Simulation summary

C (Fd3̄m), In(C), charge -1
functional: DFT (r2SCAN)
distance from In to C (the 4 nearest C): 1.90 Å
stretching force constant between In and C (the 4 nearest C): 29.3 eV/Å²

3C-SiC (F-43m), In on Si's site, charge -1
functional: DFT (PBEsol)
remark: from a small supercell, whose images affect the defect strongly
distance from In to C (the 4 nearest C): 2.11 Å
stretching force constant between In and C (the 4 nearest C): 10.5 eV/Å²